rhombohedral LaAlO3 (R-3c), Ca on La's site next to N on O's site, in its lowest form at each charge by DD-r2SCAN (remark: rough, as the host's stress is far from linear; not checked against measurements) → relaxation volume in charge state +2 with the Fermi level at the valence band maximum 6.2 Å3, charge-state +2 relaxation volume, Fermi level pinned to the conduction band edge 3.5 Å3, ∂E^f/∂ε_biax, (001) plane, tensile ε > 0, q = +2, E_F = VBM -173 meV/%, dE_f/dε for uniaxial stress ∥ [100] (ε > 0 in tension, q = +2, E_F = E_VBM, min. over orientations) -146 meV/%, max. dE_f/dε over orientations (uniaxial stress ∥ [100], tensile ε > 0, q = +2, E_F = E_VBM) 64 meV/%
molybdenum monocarbide (P-6m2, hexagonal), manganese dopant on a carbon site, Δμ_i ≤ 0 and vacancy E_f ≥ 0 as the only bounds on the rich limits, no limits from other compounds by r2SCAN (remark: not checked against measurements) → Mn impurity formation energy in the Mo-rich limit, referenced to bulk Mn 4.39 eV, Mn impurity formation energy in the C-rich limit, referenced to bulk Mn 4.82 eV
an extra S atom in amorphous TaN, mean over cells, at the most stable site by r2SCAN (remark: a most stable site has a host atom moved to another place, and a lower one may have been missed; a learned potential made the glass) → nearest-neighbour distance of S 2.44 Å, coordination number of S 6.7
amorphous In-Ga-Zn oxide (In:Ga:Zn = 1:4:1), O atom (bonded to 3 Ga; 2.75 Å from the defect) (the lower in shift of 2 such) at interstitial H (charge -1; as H on metal; nearest metals Ga at 1.7 Å, Zn at 1.8 Å, Ga at 2.8 Å, Ga at 3.0 Å and Ga at 3.1 Å) by r2SCAN (remark: not checked against measurements; a learned potential made the glass; usually not the lowest form at this charge; without the cell's charged background, about 0.2 eV higher per unit of positive charge; with the core hole its sign may differ) → initial-state contribution to the O 1s binding energy shift from the average over O atoms in the defect-free film -0.50 eV, change in the atom's initial-state O 1s binding energy on introducing the defect -0.14 eV